orthorhombic Pd2RhMg8 [Immm] was studied in r²SCAN, where its mean Bader charge (Mg) equals 1.45 e, its mean Bader charge (Rh) equals -4.59 e and its mean Bader charge (Pd) equals -3.50 e.

Within r2SCAN+rVV10 shifted to the HSE06 gap, rhombohedral InNa2SbCl6 [R3] is found to have a refractive index at long wavelengths of 1.98, an electronic permittivity of 3.90, a refractive index at 589 nm of 2.08, a birefringence at long wavelengths of 0.004, a birefringence at 589 nm of 0.004 and a Abbe number of 12.

Within r²SCAN, orthorhombic ZnRh2B [Cmcm] is found to have an elastic constant (C11) of 328 GPa, an elastic constant (C12) of 185 GPa, an elastic constant (C13) of 145 GPa, an elastic constant (C22) of 287 GPa, an elastic constant (C23) of 161 GPa and an elastic constant (C33) of 441 GPa.

TiH2Br3 [P63/mmc] was studied in r2SCAN+U+rVV10 shifted to the HSE06 gap, where its refractive index at 589 nm (across c) equals 1.94 and its refractive index at 589 nm (along c) equals 2.14.

Within r²SCAN, YGa2Sn2 [Cmcm] is found to have a computed band gap of 0.00 eV.

Zr2Co2Sn [P4/mbm] was studied in r²SCAN, where its net moment equals 0.00 μB per atom.

Na2FeAtO6 [P21/c] was studied in r2SCAN+U, where its electron density of states mass equals 0.71 m_e, its effective density of conduction states at 300 K equals 1.5e+19 per cm³, its distance to the next conduction band of its spin equals 0.24 eV, its hole mass equals 1.2 m_e, its hole density of states mass equals 2.6 m_e and its effective density of valence states at 300 K equals 1e+20 per cm³.

Ni8In2As [P4/mmm] was studied in r²SCAN, where its volume equals 12.7 Å³ per atom.

monoclinic Tl6ICl5 [C2/m] was studied in r2SCAN+rVV10, where its electron density of states mass equals 0.50 m_e, its effective density of conduction states at 300 K equals 8.8e+18 per cm³, its distance to the next conduction band equals 0.74 eV, its hole mass equals 0.48 m_e, its hole density of states mass equals 0.63 m_e and its effective density of valence states at 300 K equals 1.2e+19 per cm³.

tetragonal CuEuSeF [P4/nmm] was studied in r²SCAN, where its other spins edge below the valence band top equals 1.33 eV and its other spins edge above the conduction band bottom equals 0.37 eV.

Within r2SCAN+rVV10 shifted to the HSE06 gap, triclinic C12H24CdN10O10 [P-1] is found to have a refractive index at 589 nm (at 30° from b) of 1.49, a refractive index at 589 nm (at 50° from c) of 1.82 and a refractive index at 589 nm (at 44° from c) of 1.86.

hexagonal Al4CoU [P-62m] was studied in r²SCAN, where its electrons per atom (filled shells, Al 3p) equals 2.0 and its band centre from the Fermi level (filled shells, Al 3p) equals -3.69 eV.

LaCo2Si [Cmcm] was studied in r²SCAN, where its bulk modulus equals 104 GPa.

Within r²SCAN, hexagonal Co3Ti2Si [P63/mmc] is found to have a net moment of 0.02 μB per atom.

Within r²SCAN, tetragonal Sn6Ir4La [I-42m] is found to have an electrons per atom (filled shells, La 5d) of 2.1, a band centre from the Fermi level (filled shells, La 5d) of -3.50 eV, an electrons per atom (filled shells, La 4f) of 0.2, a band centre from the Fermi level (filled shells, La 4f) of -2.33 eV, an electrons per atom (filled shells, Ir 5d) of 8.2 and a band centre from the Fermi level (filled shells, Ir 5d) of -3.49 eV.

Within r2SCAN+U, tetragonal AlCoCuO4 [P4122] is found to have a mean electron mass of 2.70 electron masses.